Within TASK, a Si dangling bond (backed by two Si and one O) with added O near the interface of HfO2/SiO2 on Si(001) (0.6 Å into the silicon from its upper (001) interface with SiO$_{2}$ (interface 1)) (remark: one site in one model; one charge is only metastable; a lower structure may be missing; the passivant also bonds to other atoms; the same calculation in HSE06 missed its lab check) is found to have a transition level above valence band of Si (0/-1) of -0.14 eV.